Task: estimate the DFT-r2SCAN result for RbAuO3 (space group Pm-3m, #221) (no spin).
Answer: shear modulus 63 GPa and Young's modulus 160 GPa

Task: estimate the r2SCAN+rVV10 result for RbRhOF4 (space group C2/m, #12).
Answer: net magnetic moment 0.00 μB/atom

Task: estimate the DFT-r2SCAN result for Li3Ni2RuO6 (space group C2/m).
Answer: density 5.19 g/cm³, energy above competing phases -8 meV/atom and cohesive energy 4.72 eV/atom

Task: estimate the DFT-HSE06 result for α-Na3AlF6.
Answer: calculated band gap 9.18 eV

Task: estimate the DFT-PBE result for YFe4B4 (space group P42/n, #86).
Answer: density 6.41 g/cm³, energy above competing phases -51 meV/atom, cohesive energy 5.92 eV/atom and states at Fermi level 0.74 per eV per atom

Task: estimate the r2SCAN+rVV10 result for In2HfI6 (space group P21/c, #14).
Answer: calculated band gap 1.75 eV

Q: What does r2SCAN+rVV10 give for KGeCl3 (space group R-3, #148)?
A: The density is 2.42 g/cm³, the energy above competing phases is 70 meV/atom and the cohesive energy is 3.26 eV/atom.

Task: estimate the r2SCAN+rVV10 result for Ga2HfCl6 (space group P-31m, #162).
Answer: formation energy -1.55 eV/atom

Q: What does r2SCAN+rVV10 give for Zn2P2S6 (space group C2)?
A: The density is 2.96 g/cm³, the energy above competing phases is 18 meV/atom and the cohesive energy is 3.40 eV/atom.
When Zn2P2S6 (monoclinic, C2/m) is measured, the density is 3.18 g/cm³.

Q: What does r2SCAN+U+rVV10 give for WICl2 (space group Cmcm, #63)?
A: The density is 5.26 g/cm³.

Q: What does r2SCAN+rVV10 give for Tl2PdBr4 (space group Pmma)?
A: The net magnetic moment is 0.00 μB/atom.

Q: What does DFT-r2SCAN give for MnCoPtAl (space group P4/nmm, #129)?
A: The formation energy is -0.69 eV/atom.